First-principles data

At the MACE-MPA-0 (machine-learned potential) level, ordered Hf0.5Zr0.5CuGa (P-6m2, No. 187) (+1% uniaxial strain along [0001], other dimensions held) shows a ΔE vs. the undeformed cell of 0.667 meV/atom and a uniaxial normal stress (compression negative) of 1.297 GPa. At the rev-vdW-DF2 level, Li2GeCl4 (I4/mmm, No. 139) shows a lowest optical phonon frequency at Γ (imaginary shown as negative) of -185.1 cm^-1.